Calculated properties

When MAB phase Mn2AlB2 (space group Cmmm) is calculated with r2SCAN meta-GGA, the density is 5.47 g/cm³, the energy above competing phases is -13 meV/atom, the cohesive energy is 4.87 eV/atom and the states at Fermi level is 0.35 per eV per atom.
When HgAu$_2$GeTe$_2$Se$_2$ (space group C2) is calculated with r2SCAN+rVV10, the density is 8.17 g/cm³, the energy above competing phases is 103 meV/atom and the cohesive energy is 2.93 eV/atom.